Calculated properties

InGaAl2N4 (space group C2/m) (at 7.5 GPa) was studied in HSE06, where its theoretical smallest direct gap equals 3.711 eV.
TaN (space group P-62m) (at 6 GPa) was studied in HSE06 (remark: without LO-TO splitting), where its highest zone-center phonon equals 735 cm⁻¹.
Within r²SCAN+SOC, W₂TiMoTe₈ (space group P-6m2) is found to have a density of states within about 0.4 eV of the Fermi level of 0.221 states/eV per atom.
CaYSi₂ (space group Amm2) was studied in TPSS, where its density of states within about 0.2 eV of the Fermi level equals 0.557 states/eV per atom and its mean Fermi velocity equals 3.478 10⁵ m/s.
Within WC, ordered Cd₀.₈Zn₀.₂Te (space group R3m) is found to have a theoretical band gap of 0.75 eV. In experiments on Cd0.8Zn0.2Te (alloy, F-43m), the optical gap is 1.57 eV (300 K, transmission cut-on energy, optical transmission).
Rb₂SCl₆ (space group Fm-3m) (under uniaxial strain of +0.5% in the [111] direction) was studied in PET-OMat-S (machine-learned potential), where its energy relative to the unstrained cell equals 0.041 meV/atom and its uniaxial stress, positive in tension equals 0.094 GPa.
ZrAuGa (space group P-6m2) was studied in r2SCAN, where its formation energy equals -0.69 eV per atom.
In₂SnPb (space group I-4m2) was studied in PBEsol, where its volume equals 27.1 Å³ per atom.
Mg₂NaAlTe₄ (space group I-42m) was studied in PBEsol, where its elastic constant C13 equals 28.23 GPa, its elastic constant C33 equals 29.72 GPa, its elastic constant C44 equals 14.26 GPa, its Poisson's ratio (Hill average) equals 0.370, its longitudinal speed of sound in a polycrystal equals 3.359 km/s and its transverse speed of sound in a polycrystal equals 1.523 km/s.
Within MACE-MPA-0 (machine-learned potential), HfAgNiAl (space group P6₃mc) is found to have a bulk modulus of 129 GPa.
Within mBEEF, La₂CoGaSb (space group P4/mmm) (remark: doubtful: it includes the strain energy of another functional's geometry) is found to have a formation energy of -0.75 eV per atom.
YAgTeSe (space group Cmm2) was studied in TASK, where its electron effective mass equals 0.39 electron masses.